Computed values

## La₂HfO₅ (Pnma)
HSE results
calculated direct band gap: 5.62 eV

## Li3B3Te2O12 (Ia-3d)
r²SCAN results
calculated direct band gap: 3.96 eV

## In₁₅IrO₂₄ (C2)
HSE results
calculated direct band gap: 0.68 eV
density: 7.39 g cm⁻³
energy above the convex hull of competing phases: 28 meV/atom

## CsLiZn₃Al₂Te₇ (P222₁)
HSE06+D3 results
calculated direct band gap: 1.62 eV
calculated band gap with SOC: 1.34 eV
density: 5.15 g cm⁻³
energy above the convex hull of competing phases: 41 meV/atom

## Y2Th3N6 (C2/m)
HSE results
calculated direct band gap: 2.25 eV
calculated band gap with SOC: 2.10 eV

## K₃Sc₃PoSe₅ (P-62m)
HSE results
calculated direct band gap: 2.40 eV
calculated band gap with SOC: 1.65 eV

## Ba₂TeO₅ (Pnma)
HSE results
calculated direct band gap: 3.66 eV

## ordered Ga₀.₂₅Al₀.₇₅P (Pmn2₁)
HSE results
calculated direct band gap: 2.52 eV
calculated band gap with SOC: 2.30 eV